Simulation summary

molybdenum (100) surface, bare before adsorption, with 7.6 × 10¹⁴ Br atoms/cm² adsorbed, reaction Br(g) → Br(surface), cell area 0.79 nm² by r2SCAN+rVV10 (remark: this method missed its lab check; r2SCAN+rVV10's magnetism here may be an artefact) → avg. reaction energy, zero to current coverage -4.20 eV
originally adsorbate-free Si(100) with buckled dimer rows in p(2×2) order, with 1.7 S nm⁻² added by adsorption, reaction 1/2 S2(g) → S(surface), cell area 1.18 nm² by HSE06//r2SCAN+rVV10 (remark: r2SCAN+rVV10 missed its lab check on metals) → avg. reaction energy, zero to current coverage -2.44 eV, mean energy change of the reaction on going from 0.8 nm⁻² to this coverage -2.44 eV
silver (111) surface, bare before adsorption, with 3.5 × 10¹⁴ S atoms/cm² adsorbed, reaction S(g) → S(surface), cell area 0.86 nm² by rev-vdW-DF2//r2SCAN+rVV10 (remark: r2SCAN+rVV10 missed its lab check) → avg. reaction energy, zero to current coverage -3.69 eV
(10-10) face of β-Si3N4 (4.5 NH2 + 4.5 NH per nm²) after adsorption of 3.0 HCl per nm², reaction HCl(g) → HCl(surface, split or whole), cell area 1.32 nm² by HSE06//r2SCAN+rVV10 (remark: not checked against measurements) → avg. reaction energy, zero to current coverage -1.06 eV, mean energy change of the reaction on going from 1.5 nm⁻² to this coverage -0.93 eV
H-terminated 4H-SiC(0001) (one H per top Si) with 9.2 H per nm² replaced by Br, reaction H(surface) + HBr(g) → Br(surface) + H2(g), cell area 0.98 nm² by RPBE//r2SCAN+rVV10 (remark: r2SCAN+rVV10 missed its lab check on metals; a rebuilt layer, which a real surface needn't reach; on the hexagonally stacked one of this polytype's two terraces) → avg. reaction energy, zero to current coverage 0.18 eV, mean energy change of the reaction on going from 6.1 nm⁻² to this coverage 1.13 eV
initially clean amorphous Al2O3 with 5.4 O atoms per nm² each replaced by 2 Cl, reaction O(surface) + Cl2(g) → 2 Cl(surface) + 1/2 O2(g), cell area 1.11 nm² by HSE06//r2SCAN+rVV10 (remark: not checked against measurements; a rebuilt layer, which a real surface needn't reach; one patch of a glass that a learned potential made) → avg. reaction energy, zero to current coverage -0.01 eV
rearranged form of hydroxylated tetragonal SrTiO3(001), SrO-ended, with OH that bridge two Sr and lattice OH, after replacing 6.6 OH per nm² by Br, reaction OH(surface) + HBr(g) → Br(surface) + H2O(g), 1.21 nm² cell by RPBE//r2SCAN+rVV10 (remark: not checked against measurements; a rebuilt layer, which a real surface needn't reach) → avg. reaction energy, zero to current coverage -0.73 eV, mean energy change of the reaction on going from 5.0 nm⁻² to this coverage -0.37 eV
Ge(111) whose top Ge atoms each carry one H, after 0.8 O per nm² have adsorbed, reaction H2O(g) → O(surface) + H2(g), cell area 1.25 nm² by r2SCAN+rVV10 (remark: this method missed its lab check on metals) → avg. reaction energy, zero to current coverage -0.04 eV